Simulation summary

Compound	System	Functional	Remark	Initial-state shift in In 3d core-electron binding energy (ΔCEBE) from its perfect-crystal value, for a single atom 1.7 Å from the defect center [eV]	Initial-state shift in In 3d core-electron binding energy (ΔCEBE) from its perfect-crystal value, for a single atom 1.8 Å from the defect center [eV]	ΔE_B(In 3d) relative to the perfect crystal (initial state, mean of 2 atoms 3.1 Å from the defect centre) [eV]	Initial-state shift in In 3d core-electron binding energy (ΔCEBE) from its perfect-crystal value, for a single atom 3.2 Å from the defect center [eV]	Initial-state shift in In 3d core-electron binding energy (ΔCEBE) from its perfect-crystal value, for a single atom 3.3 Å from the defect center [eV]
c-indium oxide	complex formed by N incorporated on the O sublattice and F incorporated on the O sublattice, in the q = 0 charge state	r2SCAN meta-GGA	such values missed their lab check, which had only other elements	-0.01	-0.03	-0.21	0.29	0.31